compound & system & method & remark & change in conduction band offset at the top electrode relative to the stoichiometric interface [eV] \\
\hline
short-circuited Ru(0001)/Hf₀.₅Zr₀.₅O₂(111)/Ru(0001) capacitor with a polar Pca2_1 film & 6 cation planes thick, ordered alloy, hcp Ru strained to fit the film, abrupt single-domain model, polarization counted from cubic fluorite, with Mg in place of all the outermost cations and 1 O removed for each outermost cation at its top interface, polarized away from the top interface & LDA on r2SCAN+rVV10 geometries & not checked against measurements & 0.97 \\
wurtzite Al₀.₆₇Sc₀.₃₃N(0001) film sandwiched between two Mo(110) electrodes under short-circuit boundary conditions & 8 cation planes thick, ordered alloy with zigzag chains of the rarer cation, bcc Mo strained to fit the film, abrupt single-domain model, with Sc in place of all the outermost cations at its top interface, polarized toward the top interface & RPBE on r2SCAN+rVV10 geometries & not checked against measurements & 0.78 \\